amorphous InGaZnO4 cooled from the melt at 3 K/ps, Ga atom (bonded to 4 O at 1.84 to 1.88 Å), quenched structure 2, no defects / DFT (r2SCAN) (remark: such values missed their lab check; a learned potential made the glass) / ⁷¹Ga quadrupole coupling constant (C_Q) -13.3 MHz / EFG asymmetry parameter η 0.77